First-principles data

[r2SCAN] ordered Sr0.5Ca0.5F2 [P4/mmm, tetragonal]: E_form = -4.25 eV atom⁻¹
[mBEEF] TiMoPtAl5 [Pmm2] (remark: doubtful: it includes the strain energy of another functional's geometry): E_form = -0.56 eV atom⁻¹
[HSE06] TiBaSe3 [P4mm, tetragonal]: E_form = -1.60 eV atom⁻¹
[r2SCAN+D3(BJ)+SOC] In3SbTe2 [Immm] (remark: doubtful: it includes the strain energy of another functional's geometry): E_form = -0.31 eV atom⁻¹
[HSE06] Fe5Ir [C2/m]: E_form = -0.19 eV atom⁻¹
[PBEsol] La3O4Br [P4/mmm]: E_form = -3.31 eV atom⁻¹
[r2SCAN] Au2CuSb2Sn [R3m] (remark: doubtful: it relaxed to a cell whose proportions differ from the given one's by over 8%): E_form = 0.06 eV atom⁻¹
[r2SCAN] ScLi2RbSb2 [P-3m1, trigonal]: E_form = -0.84 eV atom⁻¹
[r2SCAN] In2Mg2ScBa [P-3m1, trigonal]: E_form = -0.39 eV atom⁻¹
[BLYP] NbHf3N4 [Pmmm, orthorhombic]: E_form = -1.49 eV atom⁻¹
[r2SCAN+D3(BJ)-ATM] ordered In0.75Ga0.25As [Amm2, orthorhombic]: E_form = -0.37 eV atom⁻¹
[BEEF-vdW] KGeSb [P3m1, trigonal]: E_form = -0.28 eV atom⁻¹